At the harmonic transition-state theory on r²SCAN+rVV10//rev-vdW-DF2 level, the reaction MoH2Cp2* → MoH2(cyclo[CCHCHCHCH])(Cp)* + H* on Mo/N-terminated β-Mo2N(001) (remark: the same calculation in rev-vdW-DF2 missed its lab check on barriers; it probably has a faster way to split) shows a 200 °C forward rate constant, log10(k/s⁻¹) of 8.2, a 300 °C forward rate constant, log10(k/s⁻¹) of 9.0, a 400 °C forward rate constant, log10(k/s⁻¹) of 9.5, a log10 of the reverse rate constant in s⁻¹ at 300 °C, per site at unit coverages of 5.3 and a base-10 logarithm of the reactive sticking coefficient at 300 °C of 0.0.

According to harmonic transition-state theory on r²SCAN+rVV10//rev-vdW-DF2, CH₃C(O)CHCCH₂* dissociation to CH₃C(O)CHCCH* + H* on the IrAl(110) surface exposing both Al and Ir (remark: the same calculation in rev-vdW-DF2 missed its lab check on barriers) has a 200 °C forward rate constant, log10(k/s⁻¹) of 9.1, a 300 °C forward rate constant, log10(k/s⁻¹) of 9.8, a 400 °C forward rate constant, log10(k/s⁻¹) of 10.2, a log10 of the reverse rate constant in s⁻¹ at 300 °C, per site at unit coverages of 1.3 and a base-10 logarithm of the reactive sticking coefficient at 300 °C of 0.0.

At the harmonic transition-state theory on RPBE//rev-vdW-DF2 level, Ru(101̄5): cyclo[C(CH₂CH₃)(O)CHCHCHCH]* → cyclo[C(CH₂CH₃)(O)CCHCHCH]* + H* shows a 200 °C forward rate constant, log10(k/s⁻¹) of 5.1, a 300 °C forward rate constant, log10(k/s⁻¹) of 6.5, a 400 °C forward rate constant, log10(k/s⁻¹) of 7.4 and a log10 of the reverse rate constant in s⁻¹ at 300 °C, per site at unit coverages of 6.3.

According to harmonic transition-state theory on RPBE//rev-vdW-DF2, the dissociation of adsorbed HBr into adsorbed Br and H on Mo(110) (remark: the saddle is mainly another motion than the bond's breaking) has a 200 °C forward rate constant, log10(k/s⁻¹) of 13.0, a 300 °C forward rate constant, log10(k/s⁻¹) of 13.1, a 400 °C forward rate constant, log10(k/s⁻¹) of 13.1, a log10 of the reverse rate constant in s⁻¹ at 300 °C, per site at unit coverages of -7.8 and a base-10 logarithm of the reactive sticking coefficient at 300 °C of -2.4.

According to harmonic transition-state theory on r²SCAN+rVV10//rev-vdW-DF2, the reaction Rh(CH2CHCHCH2)(Cp)* → Rh(Cp)* + CH2CHCHCH2* on Rh(111) (remark: the same calculation in rev-vdW-DF2 missed its lab check on barriers; DFT didn't follow the whole path; the slab's lower magnetic state isn't used) has a 200 °C forward rate constant, log10(k/s⁻¹) of 5.4, a 300 °C forward rate constant, log10(k/s⁻¹) of 6.7, a 400 °C forward rate constant, log10(k/s⁻¹) of 7.7, a log10 of the reverse rate constant in s⁻¹ at 300 °C, per site at unit coverages of 1.3 and a base-10 logarithm of the reactive sticking coefficient at 300 °C of 0.0.

At the harmonic transition-state theory on rev-vdW-DF2 level, *SiH₂Cl → *SiHCl + *H on t-MoSi₂(112) (tetragonal phase, Si-terminated) (remark: this method missed its lab check on barriers; no saddle, as the path falls straight to the products) shows a 200 °C forward rate constant, log10(k/s⁻¹) of 7.8, a 300 °C forward rate constant, log10(k/s⁻¹) of 8.5, a 400 °C forward rate constant, log10(k/s⁻¹) of 9.0 and a log10 of the reverse rate constant in s⁻¹ at 300 °C, per site at unit coverages of 6.0.

At the harmonic transition-state theory on r²SCAN+rVV10//rev-vdW-DF2 level, the reaction Ni(CH2CHCH2)(Cp)* → Ni(CH2CHCH2)* + (Cp)* on Al/Ni-terminated NiAl(110) (remark: the same calculation in rev-vdW-DF2 missed its lab check on barriers; the saddle is mainly another motion than the bond's breaking) shows a 200 °C forward rate constant, log10(k/s⁻¹) of -0.4, a 300 °C forward rate constant, log10(k/s⁻¹) of 1.8, a 400 °C forward rate constant, log10(k/s⁻¹) of 3.3, a log10 of the reverse rate constant in s⁻¹ at 300 °C, per site at unit coverages of -6.6 and a base-10 logarithm of the reactive sticking coefficient at 300 °C of -9.4.

At the harmonic transition-state theory on r²SCAN+rVV10//rev-vdW-DF2 level, surface decomposition of CH₂C* to CHC* + H* on the Si termination of Mo₅Si₃(110) (remark: the same calculation in rev-vdW-DF2 missed its lab check on barriers; the barrier may be too low, as DFT didn't follow the whole path) shows a 200 °C forward rate constant, log10(k/s⁻¹) of 2.0, a 300 °C forward rate constant, log10(k/s⁻¹) of 4.0, a 400 °C forward rate constant, log10(k/s⁻¹) of 5.4 and a log10 of the reverse rate constant in s⁻¹ at 300 °C, per site at unit coverages of 5.3.

According to harmonic transition-state theory on rev-vdW-DF2, the reaction COH* → OH* + C* on Al-terminated γ-TiAl(110) (remark: this method missed its lab check on barriers) has a 200 °C forward rate constant, log10(k/s⁻¹) of 12.2, a 300 °C forward rate constant, log10(k/s⁻¹) of 12.3, a 400 °C forward rate constant, log10(k/s⁻¹) of 12.4 and a log10 of the reverse rate constant in s⁻¹ at 300 °C, per site at unit coverages of -1.2.

At the harmonic transition-state theory on optB88-vdW//rev-vdW-DF2 level, surface decomposition of SiCl₂I₂* to SiCl₂I* + I* on the Si termination of Mo₃Si(110) (remark: the same calculation in rev-vdW-DF2 missed its lab check on barriers; the barrier may be too low, as DFT didn't follow the whole path; the saddle is mainly another motion than the bond's breaking) shows a 200 °C forward rate constant, log10(k/s⁻¹) of 9.5, a 300 °C forward rate constant, log10(k/s⁻¹) of 10.0, a 400 °C forward rate constant, log10(k/s⁻¹) of 10.4, a log10 of the reverse rate constant in s⁻¹ at 300 °C, per site at unit coverages of 5.8 and a base-10 logarithm of the reactive sticking coefficient at 300 °C of 0.0.

At the harmonic transition-state theory on r²SCAN+rVV10//rev-vdW-DF2 level, the reaction COOH* → CO2* + H* on Co/Si-terminated CoSi2(110) (remark: the same calculation in rev-vdW-DF2 missed its lab check on barriers) shows a 200 °C forward rate constant, log10(k/s⁻¹) of 3.9, a 300 °C forward rate constant, log10(k/s⁻¹) of 5.5, a 400 °C forward rate constant, log10(k/s⁻¹) of 6.7 and a log10 of the reverse rate constant in s⁻¹ at 300 °C, per site at unit coverages of 2.6.

At the harmonic transition-state theory on r²SCAN+rVV10//rev-vdW-DF2 level, the elementary step CH₃CH(CH₃)NC(CH₃)NC(CH₂)CH₂* + O* → CH₃CH(CH₂)NC(CH₃)NC(CH₂)CH₂* + OH* on Cu(111) (remark: the same calculation in rev-vdW-DF2 missed its lab check on barriers) shows a log10 of the forward rate constant in site⁻¹ s⁻¹ at 200 °C and unit coverages of 1.1, a log10 of the forward rate constant in site⁻¹ s⁻¹ at 300 °C and unit coverages of 3.1, a log10 of the forward rate constant in site⁻¹ s⁻¹ at 400 °C and unit coverages of 4.5 and a log10 of the reverse rate constant in s⁻¹ at 300 °C, per site at unit coverages of 3.9.

According to harmonic transition-state theory on optB88-vdW//rev-vdW-DF2, the elementary step SiHN(CH₃)₂* → N(CH₃)₂* + SiH* on Si-terminated RhSi(011) in the MnP structure (b < a < c setting) (remark: the same calculation in rev-vdW-DF2 missed its lab check on barriers) has a 200 °C forward rate constant, log10(k/s⁻¹) of 7.8, a 300 °C forward rate constant, log10(k/s⁻¹) of 8.8, a 400 °C forward rate constant, log10(k/s⁻¹) of 9.6 and a log10 of the reverse rate constant in s⁻¹ at 300 °C, per site at unit coverages of 11.5.

At the harmonic transition-state theory on optB88-vdW//rev-vdW-DF2 level, the reaction Ir(Cp)* → Ir* + (Cp)* on Si-terminated IrSi(011) (axes b < a < c) (remark: the same calculation in rev-vdW-DF2 missed its lab check on barriers; a much lower path may exist; DFT didn't follow the whole path) shows a 200 °C forward rate constant, log10(k/s⁻¹) of -6.3, a 300 °C forward rate constant, log10(k/s⁻¹) of -3.2, a 400 °C forward rate constant, log10(k/s⁻¹) of -0.9 and a log10 of the reverse rate constant in s⁻¹ at 300 °C, per site at unit coverages of 8.0.

According to harmonic transition-state theory on RPBE//rev-vdW-DF2, the reaction SiH3I* → SiH2I* + H* on Si-terminated ZrSi2(021) (axes c < a < b) has a 200 °C forward rate constant, log10(k/s⁻¹) of 9.5, a 300 °C forward rate constant, log10(k/s⁻¹) of 10.1, a 400 °C forward rate constant, log10(k/s⁻¹) of 10.6, a log10 of the reverse rate constant in s⁻¹ at 300 °C, per site at unit coverages of 0.6 and a base-10 logarithm of the reactive sticking coefficient at 300 °C of -7.3.

According to harmonic transition-state theory on optB88-vdW//rev-vdW-DF2, the reaction SiCl2CH3* → SiClCH3* + Cl* on Ni-terminated δ-Ni2Si(100) (axes b < a < c) (remark: the same calculation in rev-vdW-DF2 missed its lab check on barriers) has a 200 °C forward rate constant, log10(k/s⁻¹) of 9.9, a 300 °C forward rate constant, log10(k/s⁻¹) of 10.3, a 400 °C forward rate constant, log10(k/s⁻¹) of 10.6 and a log10 of the reverse rate constant in s⁻¹ at 300 °C, per site at unit coverages of 9.8.